First-principles data

When the point defect N_C in tetragonal titanium tantalum carbide (TiTaC2) (space group #141) (substituted fraction x = 1/16) is calculated with HSE06 hybrid DFT, the density of states within about 0.4 eV of the Fermi level is 0.220 states/eV per atom.
We ran GGA-PBEsol on the neutral point defect V_Ti (next to 6 Al, 2 Cu and 4 Ti) in orthorhombic Ti6CuAl5 intermetallic (space group #65) (simulation box of 36 atoms) and found that its density of states within about 0.4 eV of the Fermi level is 0.928 states/eV per atom.
We ran HSE06 hybrid DFT on the point defect In_Ag (10-fold site) in monoclinic silver telluride (Ag3Te2) (space group #3) (substituted fraction x = 1/18) and found that its density of states within about 0.4 eV of the Fermi level is 0.366 states/eV per atom.
When a neutral Ti-on-Hf antisite in HfTi3C2 (space group P-3m1) (36-atom cell) is calculated with HSE06 hybrid DFT, the density of states within about 0.4 eV of the Fermi level is 0.539 states/eV per atom.
When the neutral point defect V_Rh (next to 6 Mg and 2 Sn) in monoclinic Mg5Rh6Sn intermetallic (space group #12) (simulation box of 36 atoms) is calculated with HSE06 hybrid DFT, the density of states within about 0.4 eV of the Fermi level is 0.307 states/eV per atom.
We ran GGA-PBEsol on cubic ZrCo2Al intermetallic (space group #221) and found that its density of states within about 0.4 eV of the Fermi level is 0.732 states/eV per atom, its spin polarisation near the Fermi level is 9.41 %, its shear modulus (Hill average) is 58.05 GPa, its Young's modulus (Hill average) is 155.0 GPa, its elastic constant C11 is 210.9 GPa and its elastic constant C12 is 129.9 GPa.
We ran DFT-LDA on the neutral point defect Pd_Zr in orthorhombic zirconium palladium antimonide (ZrPdSb) (space group #62) (simulation box of 24 atoms) and found that its density of states within about 0.4 eV of the Fermi level is 0.487 states/eV per atom.
We ran r2SCAN meta-GGA on the neutral point defect V_Au (site 2 of 3) in rhombohedral Ba3Au4 intermetallic (space group #148) (simulation box of 28 atoms) and found that its density of states within about 0.4 eV of the Fermi level is 0.619 states/eV per atom.
When the point defect Sn_Ge in tetragonal titanium vanadium germanide (TiVGe) (space group #129) (substituted fraction x = 1/8) is calculated with HSE06 hybrid DFT, the density of states within about 0.4 eV of the Fermi level is 0.425 states/eV per atom.
When the point defect Pd_Pt (next to 6 Mg and 3 Sc) in trigonal MgScPt intermetallic (space group #157) (substituted fraction x = 1/18) is calculated with HSE06 hybrid DFT, the density of states within about 0.4 eV of the Fermi level is 0.573 states/eV per atom.
When the neutral point defect V_Cu in orthorhombic AuAgCu2 intermetallic (space group #47) (simulation box of 32 atoms) is calculated with optPBE-vdW, the density of states within about 0.4 eV of the Fermi level is 0.271 states/eV per atom.
When the point defect I_Te (site 2 of 2) in monoclinic niobium telluride (Nb2Te) (space group #12) (substituted fraction x = 1/12) is calculated with r2SCAN+SOC, the density of states within about 0.4 eV of the Fermi level is 0.583 states/eV per atom.